Computed values

Calculations on EtSH adsorbed on α-quartz SiO2(0001) with 9.7 geminal silanols per nm² (0.70 intact molecules per nm²) with r²SCAN+rVV10 (remark: this method missed its lab check) yield an energy of adsorption, negative when adsorption is favorable of -0.44 eV.
Calculations on the reaction H* + H* → H2(g) (recombinative desorption) at two top atoms that surface each other across a trough (Ge-H and Ge-H) on (110) face of germanium capped with hydrogen atoms (cell cross-section 1.36 nm² parallel to the surface) with r²SCAN+rVV10 yield a ZPE correction to the barrier of -0.08 eV and a zero-point energy correction to the reaction energy to the separated products of -0.14 eV.